{"formula": "trigonal K2AlF6", "sg": "P-3m1", "xc": "PET-MAD-S 1.6 (machine-learned potential)", "remark": "without LO-TO splitting", "highest Γ-point phonon frequency [cm^-1]": 577}
{"formula": "La2WO6", "sg": "P21/c", "case": "neutral H interstitial, 36-atom cell", "xc": "DFT-PBEsol", "net magnetic moment of the simulation cell (spin only) [μ_B]": 0.991, "largest local magnetic moment (spin contribution) [μ_B]": 0.274}
{"formula": "tetragonal TiNb4C4", "sg": "I4/m", "case": "point defect B_{C}, 1/16 substitution", "xc": "vdW-DF3-opt1", "density of states within about 0.4 eV of the Fermi energy [states/eV per atom]": 0.422}
{"formula": "(100) tetragonal Mg2HfGa5 surface", "sg": "I4/mmm", "case": "6.0-Å-thick slab", "xc": "hybrid DFT (HSE06)", "vacuum work function [eV]": 4.04}
{"formula": "InAlSeS", "sg": "Pnma", "xc": "rev-vdW-DF2", "mean atomic volume [Å³/atom]": 25.3}
{"formula": "rhombohedral BaMgAu2", "sg": "R-3m", "xc": "hybrid DFT (HSE06)", "calculated Eg [eV]": 0.00}
{"formula": "YSc4InN6", "sg": "P-3m1", "case": "C substituting for N (next to 3 Sc and 3 Y), 1 in 18", "xc": "hybrid DFT (HSE06)", "remark": "doubtful: the run may have ended in a false, metastable or unconverged electronic or spin state", "calculated max. energy gap near EF [eV]": 0.868, "calculated E_gap (HOMO-LUMO) [eV]": 0.000}
{"formula": "Sr2AgO2Br", "sg": "R-3m", "xc": "TASK", "calculated lowest direct bandgap [eV]": 4.380}
{"formula": "tetragonal ordered Ba0.8Sr0.2Au", "sg": "P4/mmm", "case": "point defect Cd_{Au} (site 1 of 3), 20% Cd doping", "xc": "rev-vdW-DF2", "density of states within about 0.4 eV of the Fermi energy [states/eV per atom]": 0.736}
{"formula": "triclinic Au5Ag4Zn4", "sg": "P-1", "case": "point defect V_{Au}^0 (next to 8 Au and 4 Zn), cell size N_atoms = 26", "xc": "SOGGA11", "density of states within about 0.4 eV of the Fermi energy [states/eV per atom]": 0.312}
{"formula": "orthorhombic Cu5Zn6", "sg": "Immm", "case": "point defect Zn_{Cu}^0 (site 2 of 3), cell size N_atoms = 33", "xc": "DFT-PBEsol", "mean outward relaxation of the nearest neighbours around the defect [Å]": 0.034, "largest displacement magnitude among host-lattice atoms [Å]": 0.076}
{"formula": "hexagonal La3MnGaS7", "sg": "P63", "case": "point defect P_{S} (site 1 of 3), 1/14 substitution", "xc": "r²SCAN+rVV10", "remark": "not the ground state", "calculated max. energy gap near EF [eV]": 0.898, "calculated E_gap (HOMO-LUMO) [eV]": 0.000}
{"formula": "(010) monoclinic Ba2Zn2PAsO surface", "sg": "Cm", "case": "8.1-Å-thick slab", "xc": "DFT-PBEsol", "surface energy γ [J m-2]": 0.84}
{"formula": "(010) monoclinic PdAu6In2 surface", "sg": "C2/m", "case": "6.2-Å-thick slab", "xc": "DFT-PBEsol", "vacuum work function [eV]": 4.84}
{"formula": "trigonal ordered Ga0.875Al0.125Te0.375Se0.625", "sg": "P3m1", "case": "point defect Cl_{Se} (site 2 of 5), 1/15 substitution", "xc": "r²SCAN+D3(BJ)-ATM", "remark": "doubtful: it includes the strain energy of another functional's geometry", "substitution energy [eV]": 1.34}
{"formula": "cubic YIn3N4", "sg": "Pm-3m", "case": "point defect C_{N} (next to 6 In), 12.5% C doping", "xc": "DFT-PBEsol", "density of states within about 0.4 eV of the Fermi energy [states/eV per atom]": 0.346}